DFT results

luzonite-type Ga₀.₇₅Al₀.₂₅As, interstitial Cl, alloy with ordered site occupancies / HSE06 / distance from the Cl atom to its nearest neighbour, Al (charge +1) 2.20 Å / distance from the Cl atom to its nearest neighbour, Al (charge -1) 2.27 Å